[harmonic transition-state theory on RPBE//rev-vdW-DF2] N-transfer step from adsorbed N2O to the Mo(110) surface, N2O* → NO* + N* (remark: it probably has a faster way to split; only an estimate, as no saddle converged; a reactant or product has no intact minimum): log10 of the backward rate constant in s⁻¹ (300 °C, per site at unit coverages) = -8.1
[r²SCAN+rVV10 + harmonic transition-state theory on rescaled rev-vdW-DF2 geometries and vibrations] sulfur diffusion from below toward the Ir(111) surface, initial state: most stable subsurface site down to 2.15 Å, final state: most stable surface site, 1.7 S atoms nm⁻² (remark: not checked against measurements; metastable, as a structure with a displaced host atom lies lower): log10 of the rate constant in s⁻¹ (200 °C) = 12.7, log10 of the rate constant in s⁻¹ (300 °C) = 12.8, log10 of the rate constant in s⁻¹ (400 °C) = 12.8
[r2SCAN meta-GGA] RhAl (rhodium aluminide) in Pm-3m, no. 221, freestanding 1.55-nm-diameter nanowire oriented along the [111] direction, 74 atoms per unit cell, composition Al37Rh37: mean change in bond length on relaxing from the ideal cut = -0.8 %, largest distance between nuclei across the wire = 14.3 Å
[optB88-vdW//rev-vdW-DF2] CH* dissociation to C* and H* on the Al/Ni termination of NiAl(110) (remark: not checked against measurements): reaction energy (each species adsorbed separately) = 0.32 eV
[r²SCAN ΔSCF on r²SCAN+rVV10 geometries] α-cristobalite SiO2(101) with 4.9 Q³ silanols/nm², C atom (in C2H6InO3; bonded to 2 H, O and In) of the adsorbed product of the step O-InMe2* + O3 → O-InMe(CH2-OOOH)* (earlier: InMe3 binds at O-H and loses Me as CH4), at a coverage of 0.61/nm² (remark: not checked against measurements; the product may have lower forms): core-level C 1s binding-energy shift (relative to C bonded to 3 H and In in gaseous InMe3) = 1.43 eV, initial-state part of the C 1s shift (relative to C bonded to 3 H and In in gaseous InMe3) = 2.16 eV, final-state (screening) part of the C 1s shift (relative to C bonded to 3 H and In in gaseous InMe3) = -0.73 eV
[a mean-field microkinetic model on RPBE//rev-vdW-DF2 (worse than guessing on published processes)] Rh(211) surface under thermal ALD of Rh with [RhCl(CO)2]2 and CH3OH supplied in turn, doses: 10 Pa for 2 s then 100 Pa for 10 s, with 5 s purges (remark: this model missed its lab check; every site acts as a step edge in the model; the model has no sink for the precursor's carbon, so any that stays limits growth; unlimited, CVD-like growth from an endless supply of gas): net Rh growth per cycle (400 °C) = 25000 atoms/nm²
[LAK on r²SCAN geometries] amorphous In-Zn mixed oxide with a molar In-to-Zn ratio of 2:1, O atom (bonded to 4 In at 2.08 to 2.28 Å), sample 2, generated by quenching, no defect introduced (remark: such values missed their lab check; a learned potential made the glass): quadrupole coupling C_Q of ¹⁷O = 2.89 MHz
[r2SCAN meta-GGA] amorphous In-Ga mixed oxide with a molar In-to-Ga ratio of 1:1, Ga atom (bonded to 4 O; 3.66 Å from the defect) at an O vacancy holding two H (charge 0; as two H on metals; the missing O was bonded to 1 In and 2 Ga; nearest metals Ga at 1.9 Å, Ga at 2.0 Å, In at 2.2 Å, In at 3.2 Å and Ga at 3.2 Å) (remark: not checked against measurements; a learned potential made the glass; with the core hole its sign may differ): initial-state Ga 1s binding-energy shift (relative to its element's mean in the defect-free film) = 0.46 eV, initial-state Ga 1s binding-energy shift (relative to the same atom without the defect) = -0.01 eV
[DFT-LDA] wurtzite GaN with Mg on 12.5% of the cation sites and Mo on 4.17% of the cation sites, stress-free, one quasi-random Ga40Mg6Mo2N48 cell, single domain (remark: not checked against measurements): elastic constant C11 = 320 GPa, elastic constant C12 = 131 GPa, elastic constant C13 = 101 GPa, elastic constant C33 = 327 GPa, elastic constant C44 = 83 GPa
[DD-PBE0] substitutional nitrogen impurity (N_O) in low-density (4.75 g cm⁻³) amorphous InGaZnO4, site: O, original bonds: O–In 2.11 Å, O–In 2.14 Å, O–In 2.26 Å (remark: a learned potential made the glass; not checked against measurements, and a related check on crystals missed; a single hole may be bound too weakly; one site in one model): effective correlation energy U = 0.63 eV
[r²SCAN ΔSCF] zinc blende Si0.5Ge0.5, Si-site Ta (Ta_Si), an ordered alloy, charge +1, atom: Ge with 4 Si at 2.39 to 2.45 Å and 1 Ta at 3.00 Å, 3.0 Å from the defect (remark: such values missed their lab check; one k-point can split like atoms by about 0.3 eV): core-level Ge 2p binding-energy shift (relative to the perfect crystal) = 0.49 eV, initial-state part of the Ge 2p shift (relative to the perfect crystal) = 0.56 eV, final-state (screening) part of the Ge 2p shift (relative to the perfect crystal) = -0.07 eV
[LAK on r²SCAN geometries] a-InGaZnO (In:Ga:Zn = 1:1:4), Zn atom (bonded to 4 O at 1.91 to 2.04 Å) (the lower in coupling of 2 such), sample 3, generated by quenching, no defect introduced (remark: such values missed their lab check; a learned potential made the glass): quadrupole coupling C_Q of ⁶⁷Zn = 14.7 MHz
[rev-vdW-DF2] reaction Ru(EtCp)2* → Ru(EtCp)* + (EtCp)* on Ru(0001) precovered with 3.8 NH per nm², surface cell area 1.59 nm² (remark: this method missed its lab check on clean surfaces' barriers; a lower path, on which other bonds change too, may exist; the path may rise further; only an estimate, as no saddle converged): activation barrier from the adsorbed reactant = 1.94 eV, energy of the transition state relative to the gas-phase reactant = 0.97 eV
[PBE0-D3(BJ)//ωB97X-D3(BJ)] MoOCl4 + Al(CH3)3 → MoO(CH3)Cl3 + Al(CH3)2Cl (gas-phase ligand exchange) (remark: not checked against measurements): reaction enthalpy at 298 K = -82.5 kJ/mol
[r²SCAN+rVV10] initially bare amorphous HfO2, after adsorbing 7.5 HF per nm², 1.20 nm² cell (remark: a rebuilt layer, which a real surface needn't reach; one patch of a glass that a learned potential made): number of broken back bonds in the cell = 5
[PBE0-D3(BJ)//ωB97X-D3(BJ)] gas-phase dissociation CuF(vtms) → CuF + SiMe3(vinyl), vtms: vinyltrimethylsilane (remark: not checked against measurements): bond dissociation energy at 0 K = 2.06 eV